Relaxed structures from a DFT study of interstitial C at the Si core of the Frank partial of vacancy type in SiC (P63mc)

They can include metastable forms and reference structures, such as a clean host or a free molecule. Learned potentials proposed many of the starting structures, and made any amorphous part.

The defect in the dipole's cell (C361Si360, charge -2), relaxed in r2SCAN:
721
Lattice="15.9459 -19.0004 0.0069 16.0182 19.0004 0.1043 0 0 12.3107" pbc="T T T"
C 14.193 -6.482 0.045
C 19.474 -6.552 0.061
Si 15.98 -5.927 0.058
Si 21.232 -5.87 0.064
C 16.024 -4.058 0.085
C 21.238 -4.015 0.082
C 10.706 -3.703 0.06
Si 17.791 -3.437 0.084
Si 22.991 -3.355 0.076
Si 12.545 -3.333 0.089
C 17.86 -1.564 0.105
C 23.055 -1.505 0.138
Si 16.126 -0.934 0.123
Si 21.32 -0.929 0.126
C 28.246 -0.382 0.148
C 16.121 0.931 0.135
Si 19.572 1.545 0.136
C 8.985 2.867 0.114
C 24.717 3.136 0.097
C 14.291 3.412 0.138
C 19.501 3.417 0.111
Si 26.547 3.47 0.108
Si 10.729 3.75 0.142
Si 21.269 3.962 0.101
Si 16.033 4.056 0.12
C 26.6 5.345 0.107
C 10.686 5.607 0.108
Si 7.116 5.75 0.064
C 21.282 5.835 0.088
C 16.009 5.93 0.102
Si 12.455 6.38 0.107
Si 17.772 6.566 0.094
C 7.126 7.655 0.064
C 12.465 8.256 0.091
Si 10.657 8.691 0.084
Si 15.991 9.076 0.084
C 10.66 10.569 0.068
C 12.684 -1.508 0.162
Si 10.975 -0.866 0.218
C 21.332 0.914 0.154
Si 14.387 1.552 0.171
C 11.036 0.921 0.275
Si 9.218 1.026 0.388
Si 6.354 0.231 1.226
C 7.998 -3.316 1.407
Si 4.459 -2.307 1.428
C 4.499 -0.357 1.357
C 16.786 -16.756 1.488
C 18.617 -14.2 1.526
C 13.235 -14.029 1.518
Si 15.03 -13.487 1.526
Si 20.404 -13.517 1.549
C 15.043 -11.566 1.549
C 9.724 -11.072 1.536
Si 13.288 -10.813 1.546
C 7.942 -8.38 1.509
Si 11.513 -8.139 1.544
C 6.165 -5.674 1.481
Si 7.969 -5.222 1.466
C 2.637 -2.906 1.461
Si 0.806 0.314 1.46
C 25.329 0.432 1.499
C 6.349 2.287 1.481
Si 2.662 2.876 1.479
C 20.4 -11.588 1.574
Si 18.606 -10.996 1.563
C 18.595 -9.098 1.579
C 13.266 -8.92 1.559
C 23.924 -8.745 1.603
Si 16.828 -8.456 1.574
Si 22.117 -8.304 1.594
C 16.839 -6.568 1.595
C 22.114 -6.441 1.605
C 11.517 -6.257 1.556
Si 18.607 -5.937 1.601
Si 13.337 -5.827 1.586
Si 23.869 -5.714 1.611
C 18.635 -4.067 1.621
C 13.393 -3.978 1.624
C 23.844 -3.907 1.622
Si 15.178 -3.415 1.628
Si 20.389 -3.408 1.621
Si 9.815 -3.008 1.602
Si 25.485 -2.964 1.606
C 29.142 -2.977 1.62
Si 24.208 -1.093 1.575
C 30.945 -0.317 1.6
Si 27.256 0.492 1.567
C 27.375 2.536 1.591
Si 29.19 3.023 1.601
Si 8.035 3.31 1.628
Si 23.882 3.791 1.628
Si 18.643 4.051 1.647
C 8.027 5.22 1.615
C 23.93 5.651 1.623
C 13.368 5.843 1.647
C 18.64 5.929 1.633
Si 25.744 6.036 1.642
Si 9.775 6.102 1.639
Si 15.124 6.537 1.64
Si 20.418 6.498 1.625
C 9.796 7.984 1.625
Si 7.981 8.38 1.604
C 15.12 8.422 1.626
C 20.417 8.385 1.616
Si 23.989 8.729 1.623
Si 13.326 8.946 1.626
Si 18.656 9.072 1.618
C 13.316 10.843 1.613
C 18.643 10.971 1.607
Si 11.505 11.316 1.603
Si 22.201 11.415 1.606
Si 16.859 11.629 1.608
C 11.491 13.231 1.594
C 16.847 13.548 1.597
Si 13.226 14.079 1.608
Si 18.64 14.17 1.587
Si 14.988 16.741 1.592
C 15.267 -1.551 1.662
C 20.449 -1.549 1.651
Si 13.543 -0.912 1.696
Si 18.709 -0.937 1.651
C 13.559 0.929 1.721
C 18.679 0.928 1.654
Si 16.95 1.562 1.669
C 11.674 3.324 1.69
C 16.891 3.44 1.659
C 22.093 3.353 1.657
Si 13.406 3.992 1.674
C 9.946 -1.176 1.787
Si 11.822 1.51 1.785
Si 22.174 1.497 1.785
C 8.762 -0.067 2.038
C 7.284 -0.559 2.609
Si 7.181 -2.509 2.902
Si 3.572 0.304 2.933
C 14.046 -16.693 3.037
Si 15.872 -16.102 3.034
Si 8.846 -7.846 3.047
C 8.832 -5.946 3.023
Si 5.313 -4.949 3.013
C 5.35 -3.004 2.975
C 1.739 -0.328 2.983
Si 24.432 1.26 3.032
C 3.589 2.237 3.009
Si 5.403 2.909 3.03
C 15.914 -14.172 3.06
Si 17.711 -13.557 3.07
Si 12.379 -13.296 3.063
C 17.716 -11.637 3.096
C 12.382 -11.376 3.078
Si 15.941 -10.968 3.092
Si 21.263 -10.884 3.121
Si 10.635 -10.559 3.075
C 15.933 -9.072 3.108
C 21.25 -8.998 3.128
C 10.601 -8.667 3.078
Si 14.177 -8.361 3.103
Si 19.472 -8.433 3.122
Si 24.799 -8.037 3.147
C 14.192 -6.483 3.123
C 19.477 -6.547 3.139
Si 15.979 -5.927 3.136
Si 21.236 -5.863 3.143
Si 10.659 -5.566 3.094
Si 26.519 -5.251 3.146
C 10.706 -3.703 3.137
Si 22.991 -3.308 3.147
C 26.487 -3.325 3.149
Si 28.169 -2.344 3.137
C 23.145 -1.408 3.147
C 28.081 -0.273 3.14
Si 29.972 0.347 3.127
C 24.704 3.089 3.149
C 5.382 4.872 3.081
Si 7.116 5.749 3.142
C 7.126 7.655 3.141
C 10.664 10.566 3.146
C 21.304 10.844 3.146
C 15.976 10.974 3.15
Si 19.539 11.582 3.144
C 14.156 13.478 3.145
C 19.532 13.503 3.127
Si 15.933 14.18 3.136
C 15.921 16.106 3.128
Si 17.736 16.746 3.106
C 24.801 -6.173 3.151
C 16.022 -4.058 3.163
C 21.247 -4 3.156
Si 17.787 -3.437 3.163
Si 12.545 -3.331 3.166
C 17.85 -1.566 3.186
C 12.684 -1.506 3.239
Si 16.119 -0.932 3.202
Si 21.337 -0.909 3.179
C 16.104 0.932 3.211
C 21.192 0.912 3.226
Si 19.495 1.549 3.208
Si 14.377 1.553 3.248
C 8.985 2.867 3.192
Si 26.542 3.314 3.152
C 14.286 3.412 3.215
C 19.478 3.423 3.189
Si 10.73 3.749 3.219
Si 21.242 3.983 3.186
Si 16.027 4.057 3.197
C 26.6 5.253 3.161
C 10.686 5.607 3.185
C 21.27 5.85 3.168
C 16.007 5.93 3.18
Si 23.072 6.321 3.164
Si 12.456 6.377 3.184
Si 17.77 6.568 3.171
C 23.073 8.203 3.16
C 12.467 8.253 3.168
C 17.767 8.46 3.159
Si 10.66 8.688 3.161
Si 21.32 8.951 3.156
Si 15.991 9.075 3.162
Si 14.175 11.548 3.151
Si 10.976 -0.866 3.295
C 11.038 0.922 3.352
Si 9.219 1.027 3.465
Si 6.356 0.231 4.303
C 4.503 -0.357 4.433
Si 7.969 -5.222 4.543
C 7.998 -3.316 4.485
C 2.64 -2.907 4.537
Si 4.462 -2.307 4.505
Si 0.796 0.318 4.53
C 16.786 -16.755 4.567
C 18.618 -14.201 4.604
C 13.232 -14.036 4.598
Si 15.028 -13.49 4.604
Si 20.404 -13.518 4.628
C 15.041 -11.568 4.625
C 9.727 -11.096 4.606
Si 18.606 -10.996 4.641
Si 13.284 -10.82 4.621
C 13.265 -8.925 4.634
C 7.944 -8.385 4.585
Si 11.514 -8.138 4.62
C 11.518 -6.257 4.633
C 6.166 -5.675 4.559
C 6.349 2.287 4.559
Si 2.663 2.876 4.558
C 20.4 -11.589 4.652
C 18.596 -9.096 4.656
C 23.923 -8.749 4.682
Si 16.828 -8.455 4.652
Si 22.118 -8.303 4.672
C 16.84 -6.567 4.672
C 22.115 -6.438 4.681
Si 18.608 -5.936 4.679
Si 13.337 -5.826 4.663
Si 23.865 -5.703 4.685
C 18.637 -4.065 4.698
C 13.392 -3.977 4.701
C 23.837 -3.885 4.689
Si 15.176 -3.414 4.706
Si 20.391 -3.406 4.696
Si 9.816 -3.007 4.68
Si 25.484 -2.95 4.688
C 29.119 -2.942 4.679
C 15.262 -1.55 4.742
C 20.469 -1.552 4.71
Si 24.201 -1.071 4.689
Si 18.713 -0.936 4.721
C 30.907 -0.312 4.662
C 25.234 0.48 4.673
Si 27.169 0.519 4.676
C 18.637 0.925 4.734
Si 22.135 1.484 4.748
C 27.369 2.519 4.689
Si 29.185 3.019 4.687
Si 8.035 3.31 4.706
C 16.881 3.441 4.738
C 22.078 3.357 4.715
Si 23.873 3.763 4.699
Si 18.631 4.055 4.725
C 8.028 5.22 4.693
C 23.93 5.632 4.697
C 13.369 5.842 4.727
C 18.634 5.932 4.712
Si 25.75 5.995 4.702
Si 9.776 6.102 4.717
Si 15.124 6.536 4.719
Si 20.412 6.505 4.705
C 9.797 7.984 4.703
Si 7.981 8.377 4.683
C 15.122 8.421 4.704
C 20.414 8.39 4.696
Si 23.991 8.721 4.697
Si 13.327 8.942 4.704
Si 18.654 9.073 4.697
C 13.318 10.836 4.69
C 18.643 10.971 4.685
Si 11.509 11.306 4.686
Si 22.201 11.413 4.683
Si 16.859 11.627 4.686
C 11.496 13.22 4.68
C 16.849 13.546 4.673
Si 13.222 14.084 4.678
Si 18.642 14.169 4.664
Si 14.979 16.747 4.662
Si 13.541 -0.911 4.776
C 13.558 0.931 4.803
Si 16.925 1.562 4.751
C 11.674 3.324 4.769
Si 13.406 3.992 4.754
C 9.948 -1.175 4.865
Si 11.822 1.51 4.865
C 8.763 -0.067 5.116
C 7.285 -0.559 5.687
Si 7.181 -2.509 5.98
C 1.738 -0.328 6.05
Si 3.572 0.303 6.005
C 14.045 -16.693 6.119
Si 15.872 -16.102 6.114
C 15.914 -14.173 6.138
Si 17.71 -13.557 6.147
Si 12.377 -13.297 6.141
Si 10.634 -10.559 6.143
Si 8.846 -7.846 6.123
C 8.832 -5.946 6.1
Si 5.314 -4.949 6.091
C 5.35 -3.004 6.053
C 3.589 2.237 6.087
Si 5.402 2.909 6.108
C 17.716 -11.637 6.173
C 12.382 -11.377 6.157
Si 15.941 -10.968 6.168
Si 21.263 -10.884 6.199
C 15.933 -9.072 6.185
C 21.25 -8.998 6.205
C 10.601 -8.667 6.15
Si 14.177 -8.361 6.177
Si 19.472 -8.433 6.2
Si 24.799 -8.037 6.221
C 14.192 -6.483 6.199
C 19.477 -6.547 6.216
C 24.801 -6.173 6.219
Si 15.979 -5.927 6.213
Si 21.236 -5.863 6.222
Si 10.659 -5.566 6.171
Si 26.519 -5.25 6.228
C 16.022 -4.058 6.24
C 21.247 -4 6.232
C 10.706 -3.702 6.215
Si 17.787 -3.437 6.24
Si 12.545 -3.331 6.245
Si 22.99 -3.305 6.232
C 26.486 -3.325 6.224
Si 28.167 -2.344 6.222
C 23.143 -1.405 6.238
Si 21.333 -0.908 6.242
C 28.075 -0.273 6.21
Si 29.969 0.347 6.208
C 21.171 0.911 6.238
C 24.7 3.088 6.241
Si 26.537 3.31 6.234
Si 21.24 3.984 6.245
C 5.382 4.872 6.159
C 26.599 5.251 6.239
Si 7.116 5.749 6.22
C 21.269 5.851 6.243
Si 23.072 6.32 6.235
C 7.126 7.655 6.22
C 23.073 8.203 6.234
C 12.467 8.253 6.247
C 17.767 8.461 6.239
Si 10.66 8.688 6.241
Si 21.32 8.951 6.233
Si 15.991 9.075 6.241
C 10.664 10.566 6.227
C 21.304 10.844 6.224
C 15.976 10.974 6.227
Si 14.175 11.548 6.225
Si 19.539 11.582 6.221
C 14.156 13.477 6.212
C 19.532 13.503 6.205
Si 15.933 14.179 6.208
C 15.92 16.106 6.193
Si 17.736 16.746 6.177
C 17.849 -1.566 6.257
C 12.685 -1.506 6.319
Si 16.118 -0.932 6.278
C 16.104 0.933 6.302
Si 24.392 1.259 6.301
Si 19.483 1.55 6.261
Si 14.377 1.553 6.333
C 8.986 2.867 6.27
C 14.286 3.412 6.297
C 19.475 3.424 6.261
Si 10.73 3.749 6.298
Si 16.027 4.057 6.279
C 10.686 5.607 6.264
C 16.007 5.93 6.261
Si 12.456 6.377 6.263
Si 17.77 6.568 6.252
Si 10.976 -0.866 6.374
C 11.039 0.922 6.432
Si 9.219 1.027 6.544
Si 6.354 0.231 7.381
C 4.499 -0.357 7.51
C 16.785 -16.756 7.646
C 6.165 -5.674 7.637
Si 7.969 -5.222 7.621
C 7.998 -3.316 7.563
C 2.637 -2.906 7.613
Si 4.459 -2.307 7.582
Si 0.805 0.314 7.6
C 6.349 2.287 7.636
Si 2.661 2.876 7.636
C 18.617 -14.201 7.682
C 13.234 -14.029 7.678
Si 15.03 -13.488 7.681
Si 20.404 -13.517 7.706
C 15.042 -11.566 7.702
C 20.4 -11.588 7.73
C 9.723 -11.073 7.676
Si 18.606 -10.997 7.718
Si 13.287 -10.813 7.696
C 18.595 -9.098 7.733
C 13.266 -8.92 7.71
Si 16.828 -8.456 7.73
C 7.942 -8.38 7.662
Si 22.117 -8.304 7.749
Si 11.513 -8.139 7.695
C 16.838 -6.568 7.749
C 11.517 -6.257 7.71
Si 13.337 -5.827 7.74
C 29.142 -2.978 7.736
C 30.942 -0.318 7.721
Si 22.165 1.492 7.671
C 16.847 13.548 7.75
Si 13.226 14.079 7.747
Si 18.64 14.17 7.741
Si 14.987 16.74 7.731
C 23.924 -8.745 7.76
C 22.114 -6.441 7.758
Si 18.606 -5.937 7.757
Si 23.868 -5.713 7.758
C 18.634 -4.067 7.774
C 13.393 -3.978 7.779
C 23.843 -3.906 7.755
Si 15.178 -3.415 7.784
Si 20.388 -3.409 7.772
Si 9.815 -3.008 7.758
Si 25.482 -2.959 7.768
C 15.267 -1.551 7.821
C 20.446 -1.551 7.769
Si 24.202 -1.084 7.805
Si 18.706 -0.937 7.792
Si 27.246 0.492 7.789
C 18.668 0.927 7.817
Si 16.944 1.563 7.836
C 27.372 2.535 7.787
Si 29.188 3.021 7.772
Si 8.035 3.31 7.784
C 11.675 3.324 7.848
C 16.889 3.44 7.819
C 22.088 3.354 7.772
Si 23.877 3.786 7.768
Si 13.407 3.992 7.834
Si 18.641 4.052 7.803
C 8.027 5.22 7.771
C 23.929 5.649 7.773
C 13.369 5.843 7.806
C 18.639 5.93 7.792
Si 25.742 6.035 7.762
Si 9.775 6.102 7.795
Si 15.124 6.537 7.798
Si 20.418 6.498 7.785
C 9.796 7.984 7.781
Si 7.981 8.38 7.761
C 15.121 8.422 7.783
C 20.417 8.386 7.776
Si 23.988 8.729 7.771
Si 13.326 8.946 7.782
Si 18.656 9.072 7.776
C 13.316 10.842 7.767
C 18.643 10.971 7.763
Si 11.505 11.315 7.768
Si 22.201 11.415 7.76
Si 16.859 11.628 7.763
C 11.491 13.23 7.766
C 9.947 -1.176 7.943
Si 13.544 -0.912 7.855
C 25.317 0.439 7.856
C 13.56 0.93 7.886
Si 11.823 1.51 7.946
C 8.762 -0.067 8.194
C 7.283 -0.56 8.764
C 5.348 -3.003 9.13
Si 7.18 -2.509 9.057
C 1.735 -0.328 9.13
Si 3.569 0.303 9.085
C 14.04 -16.705 9.199
Si 15.867 -16.105 9.196
C 15.911 -14.174 9.216
Si 17.708 -13.558 9.226
Si 12.388 -13.269 9.215
C 12.391 -11.358 9.235
Si 15.94 -10.97 9.247
Si 10.635 -10.555 9.221
C 10.6 -8.664 9.229
Si 8.845 -7.844 9.2
C 8.831 -5.945 9.177
Si 10.659 -5.567 9.249
Si 5.312 -4.948 9.168
C 23.052 -1.502 9.25
C 28.244 -0.384 9.202
C 3.589 2.237 9.164
Si 5.402 2.909 9.185
C 5.382 4.872 9.236
C 17.715 -11.638 9.251
Si 21.263 -10.882 9.277
C 15.933 -9.072 9.263
C 21.25 -8.996 9.284
Si 14.177 -8.359 9.255
Si 19.471 -8.436 9.278
Si 24.796 -8.027 9.305
C 19.474 -6.553 9.294
C 14.193 -6.482 9.276
C 24.797 -6.162 9.303
Si 15.979 -5.927 9.291
Si 21.231 -5.869 9.3
Si 26.502 -5.22 9.315
C 16.024 -4.058 9.318
C 21.237 -4.015 9.306
C 10.706 -3.703 9.293
Si 17.79 -3.437 9.318
Si 22.989 -3.353 9.303
Si 12.545 -3.332 9.322
C 26.495 -3.292 9.297
Si 28.198 -2.361 9.277
C 17.859 -1.565 9.339
Si 21.316 -0.928 9.293
Si 30.011 0.328 9.266
C 21.313 0.915 9.296
Si 19.563 1.546 9.328
C 8.985 2.867 9.348
C 24.715 3.14 9.296
C 19.498 3.418 9.339
Si 26.545 3.47 9.277
Si 21.266 3.963 9.326
C 26.6 5.345 9.294
C 10.686 5.607 9.341
Si 7.116 5.75 9.297
C 21.281 5.836 9.324
C 16.009 5.93 9.339
Si 23.076 6.327 9.312
Si 12.455 6.38 9.341
Si 17.772 6.567 9.33
C 7.126 7.655 9.297
C 23.075 8.208 9.313
C 12.465 8.256 9.324
C 17.768 8.459 9.317
Si 10.657 8.691 9.318
Si 21.321 8.952 9.312
Si 15.991 9.076 9.318
C 10.66 10.569 9.305
C 21.304 10.846 9.301
C 15.976 10.976 9.305
Si 14.174 11.553 9.304
Si 19.538 11.583 9.299
C 14.154 13.482 9.292
C 19.531 13.504 9.283
Si 15.931 14.182 9.288
C 15.92 16.107 9.273
Si 17.734 16.747 9.256
C 12.684 -1.507 9.397
Si 16.125 -0.934 9.359
C 16.12 0.931 9.383
Si 14.386 1.552 9.413
C 14.291 3.412 9.375
Si 10.73 3.75 9.376
Si 16.032 4.056 9.358
Si 10.976 -0.866 9.452
C 11.037 0.921 9.51
Si 24.99 1.33 9.509
Si 9.218 1.026 9.622
Si 6.353 0.231 10.459
C 7.997 -3.316 10.64
C 4.498 -0.357 10.588
C 16.79 -16.757 10.722
C 7.943 -8.379 10.741
C 6.165 -5.673 10.714
Si 7.969 -5.222 10.699
C 2.635 -2.905 10.692
Si 4.458 -2.307 10.66
Si 0.803 0.315 10.685
C 6.349 2.287 10.714
Si 2.663 2.875 10.713
C 18.617 -14.201 10.76
C 13.216 -14.038 10.753
Si 15.02 -13.495 10.759
Si 20.404 -13.517 10.783
C 15.04 -11.57 10.781
C 20.4 -11.588 10.807
C 9.726 -11.068 10.761
Si 18.605 -10.997 10.796
Si 13.29 -10.806 10.776
C 18.594 -9.099 10.811
C 13.266 -8.915 10.789
C 23.923 -8.747 10.837
Si 16.828 -8.456 10.807
Si 22.121 -8.295 10.827
Si 11.513 -8.138 10.775
C 16.839 -6.567 10.827
C 22.123 -6.429 10.837
C 11.517 -6.257 10.788
Si 18.607 -5.937 10.835
Si 13.337 -5.827 10.818
Si 23.88 -5.653 10.84
C 23.88 -3.835 10.844
Si 9.815 -3.008 10.835
C 29.145 -2.964 10.833
Si 25.63 -2.634 10.841
Si 23.882 -1.084 10.848
Si 27.286 -0.289 10.831
C 30.937 -0.317 10.816
C 23.852 0.733 10.846
C 26.423 1.366 10.837
C 27.265 2.711 10.845
Si 29.151 2.995 10.842
C 8.027 5.22 10.848
Si 7.98 8.38 10.838
C 13.315 10.844 10.845
C 18.643 10.971 10.841
Si 11.505 11.319 10.841
Si 22.2 11.416 10.838
Si 16.859 11.629 10.841
C 11.492 13.232 10.835
C 16.846 13.549 10.829
Si 13.226 14.087 10.833
Si 18.64 14.171 10.819
Si 14.988 16.739 10.817
C 18.639 -4.065 10.853
C 13.393 -3.979 10.857
Si 15.178 -3.416 10.862
Si 20.397 -3.409 10.852
C 15.267 -1.552 10.897
C 20.473 -1.543 10.866
Si 13.544 -0.913 10.931
Si 18.726 -0.939 10.877
C 18.725 0.928 10.892
Si 22.156 1.451 10.871
Si 16.976 1.561 10.909
Si 8.034 3.31 10.861
C 11.675 3.324 10.925
C 22.118 3.317 10.868
C 16.899 3.438 10.895
Si 23.896 3.799 10.854
Si 13.407 3.993 10.909
Si 18.651 4.046 10.881
C 23.933 5.655 10.854
C 13.368 5.843 10.882
C 18.643 5.925 10.868
Si 25.747 6.044 10.857
Si 9.775 6.103 10.873
Si 15.124 6.538 10.874
Si 20.422 6.495 10.861
C 9.796 7.984 10.858
C 15.12 8.423 10.86
C 20.419 8.384 10.852
Si 23.989 8.732 10.853
Si 13.325 8.948 10.86
Si 18.657 9.071 10.852
C 9.946 -1.176 11.021
C 13.56 0.928 10.96
Si 11.823 1.51 11.021
C 8.761 -0.068 11.271
C 7.282 -0.56 11.842
Si 7.18 -2.509 12.135
Si 5.312 -4.948 12.246
C 5.348 -3.003 12.208
C 1.736 -0.328 12.213
Si 3.57 0.304 12.164
Si 25.002 1.329 12.166
C 3.589 2.237 12.242
C 14.041 -16.704 12.266
Si 15.868 -16.104 12.262
C 15.911 -14.174 12.292
Si 17.709 -13.558 12.301
Si 12.389 -13.269 12.298
C 17.716 -11.637 12.329
C 12.391 -11.357 12.311
Si 15.941 -10.969 12.324
Si 10.635 -10.555 12.307
C 15.933 -9.072 12.34
C 10.6 -8.664 12.31
Si 14.177 -8.359 12.335
Si 8.845 -7.844 12.28
C 8.831 -5.945 12.256
Si 10.659 -5.567 12.327
Si 5.402 2.909 12.263
C 5.382 4.872 12.314
Si 17.734 16.747 12.338
Si 21.263 -10.882 12.354
C 21.25 -8.996 12.36
Si 19.471 -8.436 12.355
Si 24.796 -8.026 12.374
C 24.797 -6.162 12.377
Si 26.503 -5.22 12.368
C 26.496 -3.291 12.385
Si 28.2 -2.36 12.392
Si 30.013 0.329 12.379
Si 23.077 6.329 12.396
C 23.076 8.208 12.392
C 17.768 8.459 12.393
Si 21.321 8.953 12.389
C 21.304 10.846 12.379
C 15.976 10.976 12.383
Si 14.174 11.553 12.382
Si 19.538 11.583 12.377
C 14.154 13.482 12.375
C 19.531 13.504 12.361
Si 15.931 14.182 12.367
C 15.92 16.107 12.358
